DFT results

Formula & Symmetry & Case & experimental value & Functional & Remark & Result \\
\hline
CaBeSi$_2$P$_4$ & Pc & - & - & HSE06 & - & computed minimum direct band gap 2.49 eV; calculated density 2.25 g/cc; E$_{hull}$ (compound itself excluded from the hull) 161 meV atom⁻¹ \\
In2WN4 & R-3 & - & - & HSE06 & - & computed minimum direct band gap 3.18 eV; computed band gap with SOC 3.18 eV; calculated density 6.70 g/cc; E$_{hull}$ (compound itself excluded from the hull) 116 meV atom⁻¹ \\
NaPdVO4 & P4122 & - & - & r2SCAN & - & volume 13 A^3/atom \\
GaN & Pbca & - & GaN (wurtzite, P63mc): bulk modulus = 187 GPa (bulk material, high-pressure X-ray diffraction) & r2SCAN & - & bulk modulus 193 GPa \\
Nd$_2$Ni$_2$In & Cmmm & - & - & r2SCAN & - & elastic shear modulus 32 GPa; Young's modulus 83 GPa \\
(1$\bar{1}$0)-oriented Mg$_{23}$SnN$_{16}$ surface & P1 & - & - & r2SCAN & may be polar & E$_{surf}$ 1.3 J m-2 \\
Zr$_4$Mn$_3$Fe$_3$Ni$_2$ & Amm2 & - & - & r2SCAN & - & net spin moment 1.1 μB per atom \\
(10$\bar{1}$1)-oriented PtSnI$_6$ surface & R$\bar{3}$ & - & - & r2SCAN+rVV10 & - & E$_{surf}$ 0.2 J m-2 \\
Cd$_2$TiGeO$_6$ & P2$_1$/c & - & - & r2SCAN & - & volume 11 A^3/atom \\
Sr$_3$CaBi$_{12}$ & Pm & - & - & r2SCAN+rVV10 & - & elastic shear modulus 17 GPa; Young's modulus 43 GPa \\
Cs3Y6Sb2AsTe6 & P-31m & - & - & r2SCAN+rVV10 & - & elastic shear modulus 25 GPa; Young's modulus 62 GPa \\
L21 Co$_2$MnAl & - & - & saturation magnetisation = 0.988 T (bulk) & r2SCAN & - & maximum local magnetic moment 2.86 Bohr magnetons; J$_s$ 1.06 T; spin polarization ratio at the Fermi energy (absolute value) 37 %; E(lowest non-FM order) − E(FM) 40 meV per magnetic atom \\
Tl$_2$Zr$_4$N$_3$ & P$\bar{3}$m1 & - & - & r2SCAN & - & net spin moment 0.0 μB per atom \\
SrLa$_{11}$Mo$_{11}$TcN$_{36}$ & P1 & - & - & HSEsol & - & E$_f$ -0.9 eV per atom \\
In2GeS4 & C2/m & (100) surface & - & r2SCAN & - & E$_{surf}$ 0.1 J m-2 \\
Co$_3$Mn$_4$O$_{14}$ & Cc & - & - & r2SCAN+U+rVV10 & - & computed minimum direct band gap 1.58 eV \\
RbNa$_2$Ba$_2$H$_5$Br$_2$ & I4/mmm & - & - & HSE06 & - & computed minimum direct band gap 4.35 eV \\
TlBiS2 & P63/mmc & - & - & r2SCAN & - & E$_f$ -0.5 eV per atom \\
Ca3Au & Pnma & (031) surface & - & r2SCAN & - & E$_{surf}$ 0.5 J m-2 \\
TaW$_8$ & P$\bar{3}$m1 & - & - & r2SCAN & - & net spin moment 0.0 μB per atom \\
Ru$_{2}$TbP & Pnma, no. 62 & (201) slab & - & r2SCAN & - & E$_{surf}$ 1.7 J m-2 \\
(21$\bar{3}$0)-oriented 4H-silicon carbide surface & - & - & SiC (phase not stated): mean surface energy = 2.8 J/m² (ceramic) & r2SCAN & - & E$_{surf}$ 3.1 J m-2 \\
Hf4Ta4Si9P3S4 & P4mm & - & - & r2SCAN & - & calculated density 8.32 g/cc; E$_{hull}$ (compound itself excluded from the hull) 37 meV atom⁻¹; E$_{coh}$ 5.96 eV per atom; density of states at the Fermi energy 0.17 per eV per atom \\
half-Heusler NbCoSn & - & - & - & r2SCAN & - & bulk modulus 169 GPa \\